Computed values

Calculations on the post-reactive complex in the gas-phase reaction of InCl2F with HCl to give InCl3 and HF (singlet) with PBE0-D3(BJ)//ωB97X-D3(BJ) (remark: not checked against measurements) yield a relative enthalpy ΔH at 298 K (isolated reactants taken as zero) of -96.0 kJ/mol.
Calculations on the encounter complex in the gas-phase protolytic reaction of Ta(NH2)3Cl2 with NH3 yielding Ta(NH2)4Cl and HCl (singlet) with ωB97M-V//ωB97X-D3(BJ) (remark: not checked against measurements) yield a relative enthalpy ΔH at 298 K (isolated reactants taken as zero) of -80.1 kJ/mol.
With r²SCAN-D4//ωB97X-D3(BJ), we obtain for an intermediate of the gas-phase ligand exchange Hf(N(CH3)2)4 + Al(CH3)2Cl → Hf(N(CH3)2)3Cl + Al(N(CH3)2)(CH3)2 (singlet, with both the old and the new bonds) (remark: not checked against measurements) a relative enthalpy ΔH at 298 K (isolated reactants taken as zero) of -163.7 kJ/mol.
With PBE0-D3(BJ)//ωB97X-D3(BJ), we obtain for the reactant complex of the gas-phase protolysis TiCpCl3 + N2H4 → Ti(NH2NH)CpCl2 + HCl (singlet) (remark: not checked against measurements) a relative enthalpy ΔH at 298 K (isolated reactants taken as zero) of -44.6 kJ/mol.
Calculations on the reactant adduct V(N(CH3)2)4···CH3 of the gas-phase abstraction leading to V(CH3NCH2)(N(CH3)2)3 + CH4 (triplet) with PBE0-D3(BJ)//ωB97X-D3(BJ) (remark: not checked against measurements) yield a relative enthalpy ΔH at 298 K (isolated reactants taken as zero) of -6.2 kJ/mol.
Calculations on the reactant complex of the gas-phase abstraction Cu(P(CH3)3)(acac) + Cl → Cu(CH3C(O)CHC(CH2)O)(P(CH3)3) + HCl (doublet; acac: acetylacetonate) with PW6B95-D3(BJ)//ωB97X-D3(BJ) (remark: not checked against measurements) yield a relative enthalpy ΔH at 298 K (isolated reactants taken as zero) of -236.8 kJ/mol.
With PW6B95-D3(BJ)//ωB97X-D3(BJ), we obtain for the reactant complex of the gas-phase abstraction Ru(CH2CHCHCH2)(PhEt) + NH2 → Ru(cyclo[C(CHCH3)CHCHCHCHCH])(CH2CHCHCH2) + NH3 (doublet; PhEt: ethylbenzene) (remark: not checked against measurements) a relative enthalpy ΔH at 298 K (isolated reactants taken as zero) of -18.6 kJ/mol.
Calculations on the post-reactive complex for RhCl3 + GeH4 → RhHCl2 + GeH3Cl (ligand exchange, gas phase) (singlet) with PW6B95-D3(BJ)//ωB97X-D3(BJ) (remark: not checked against measurements; a ground state's spin is unsure) yield a relative enthalpy ΔH at 298 K (isolated reactants taken as zero) of -177.2 kJ/mol.
Calculations on the product complex of the gas-phase ligand exchange Mo(N(CH3)2)4 + AlH3 → MoH(N(CH3)2)3 + AlH2(N(CH3)2) (singlet) with PBE0-D3(BJ)//ωB97X-D3(BJ) (remark: not checked against measurements) yield a relative enthalpy ΔH at 298 K (isolated reactants taken as zero) of -136.0 kJ/mol.
With ωB97M-V//ωB97X-D3(BJ), we obtain for the post-reactive complex for RuCl2(CO)3 + Al(CH3)3 → Ru(CH3)Cl(CO)3 + Al(CH3)2Cl (ligand exchange, gas phase) (singlet) (remark: not checked against measurements) a relative enthalpy ΔH at 298 K (isolated reactants taken as zero) of -256.6 kJ/mol.
With ωB97M-V//ωB97X-D3(BJ), we obtain for the product complex of the gas-phase protolysis MnCp2 + CH3SH → Mn(CH3S)Cp + CpH (sextet) (remark: not checked against measurements; a ground state's spin is unsure) a relative enthalpy ΔH at 298 K (isolated reactants taken as zero) of -10.8 kJ/mol.
Calculations on the post-reactive complex for RuF5 + Si2Cl6 → Ru(SiCl3)F4 + SiCl3F (silylation, gas phase) (quartet) with PW6B95-D3(BJ)//ωB97X-D3(BJ) (remark: not checked against measurements) yield a relative enthalpy ΔH at 298 K (isolated reactants taken as zero) of -311.5 kJ/mol.
With r²SCAN-D4//ωB97X-D3(BJ), we obtain for the post-reactive complex for RuO(CH3)2F2 + Al(CH3)3 → RuO(CH3)3F + Al(CH3)2F (ligand exchange, gas phase) (singlet) (remark: not checked against measurements) a relative enthalpy ΔH at 298 K (isolated reactants taken as zero) of -267.1 kJ/mol.
With ωB97M-V//ωB97X-D3(BJ), we obtain for the reactant complex of the gas-phase ligand exchange Sc(MeCp)3 + Al(CH3)3 → Sc(MeCp)2(CH3) + Al(MeCp)(CH3)2 (singlet) (remark: not checked against measurements) a relative enthalpy ΔH at 298 K (isolated reactants taken as zero) of -57.6 kJ/mol.
With r²SCAN-D4//ωB97X-D3(BJ), we obtain for the post-reactive complex for SiHI2CH3 + Al(CH3)3 → SiI2(CH3)2 + AlH(CH3)2 (ligand exchange, gas phase) (singlet) (remark: not checked against measurements) a relative enthalpy ΔH at 298 K (isolated reactants taken as zero) of -46.8 kJ/mol.
With ωB97M-V//ωB97X-D3(BJ), we obtain for the pre-reaction complex of the gas-phase oxidative addition Rh(Me-amd)(CO)2 + HBr → RhH(Me-amd)Br(CO)2 (singlet; Me-amd: N,N'-dimethylacetamidinate) (remark: not checked against measurements) a relative enthalpy ΔH at 298 K (isolated reactants taken as zero) of -29.9 kJ/mol.
With PW6B95-D3(BJ)//ωB97X-D3(BJ), we obtain for the product complex of the gas-phase protolysis Cu(iPr-amd) + H2O2 → Cu(OOH) + HiPr-amd (singlet; HiPr-amd: N,N'-diisopropylacetamidine, iPr-amd: N,N'-diisopropylacetamidinate) (remark: not checked against measurements) a relative enthalpy ΔH at 298 K (isolated reactants taken as zero) of -158.6 kJ/mol.
Calculations on the reactant complex of the gas-phase protolysis Al(CH3)3 + PH3 → Al(CH3)2(PH2) + CH4 (singlet) with r²SCAN-D4//ωB97X-D3(BJ) (remark: not checked against measurements) yield a relative enthalpy ΔH at 298 K (isolated reactants taken as zero) of -45.3 kJ/mol.
Calculations on the reactant complex of the gas-phase protolysis NbBr5 + H2O2 → Nb(OOH)Br4 + HBr (singlet) with ωB97M-V//ωB97X-D3(BJ) (remark: not checked against measurements) yield a relative enthalpy ΔH at 298 K (isolated reactants taken as zero) of -62.1 kJ/mol.
With ωB97M-V//ωB97X-D3(BJ), we obtain for the reactant complex of the gas-phase ligand exchange InF3 + Si(CH3)3(N(CH3)2) → In(N(CH3)2)F2 + SiF(CH3)3 (singlet) (remark: not checked against measurements) a relative enthalpy ΔH at 298 K (isolated reactants taken as zero) of -165.5 kJ/mol.
With r²SCAN-D4//ωB97X-D3(BJ), we obtain for the product complex of the gas-phase protolysis Ni(CH2CHCH2)Cp + CH3C(O)OH → Ni(CH3C(O)O)Cp + CH3CHCH2 (singlet) (remark: not checked against measurements) a relative enthalpy ΔH at 298 K (isolated reactants taken as zero) of -55.1 kJ/mol.
With PBE0-D3(BJ)//ωB97X-D3(BJ), we obtain for the complex formed between MoO2Br2 and Si(NH2)3 in the gas phase before they react to yield MoOBr2 and Si(O)(NH2)3 (doublet; second reactant: a molecular model of a K centre, which is a threefold Si with an unpaired electron; surface modeled: silicon nitride) (remark: not checked against measurements) a relative enthalpy ΔH at 298 K (isolated reactants taken as zero) of -110.3 kJ/mol.
With ωB97M-V//ωB97X-D3(BJ), we obtain for the reactant complex (RC) for the ligand-exchange reaction InF3 + SiH(CH3)3 → InHF2 + SiF(CH3)3 in the gas phase (singlet) (remark: not checked against measurements) a relative enthalpy ΔH at 298 K (isolated reactants taken as zero) of -67.3 kJ/mol.
Calculations on the entrance-channel complex of the gas-phase MoCl4 + GeH3 → MoCl3 + GeH3Cl abstraction (quartet) with r²SCAN-D4//ωB97X-D3(BJ) (remark: not checked against measurements) yield a relative enthalpy ΔH at 298 K (isolated reactants taken as zero) of -43.8 kJ/mol.